{"formula": "clean (110) surface of molybdenum", "case": "surface Mo atom (bonded to 10 Mo, and to C of the adsorbate; level with the adsorbate-free surface's top heavy atom; one of 2 alike) beside reacted GaEt3 (split into C4H10Ga (on Mo) and C2H5 (on Mo)), 0.89 nm⁻² coverage", "xc": "PBEsol ΔSCF on r2SCAN+rVV10 geometries", "remark": "its lab check passed, but had no case like this; other products may be lower", "Mo 3d5/2 core-electron binding energy (CEBE) from EF on a scale anchored to one measured line [eV]": 227.72, "Mo 3d5/2 core-level shift with respect to the substrate line [eV]": -0.18}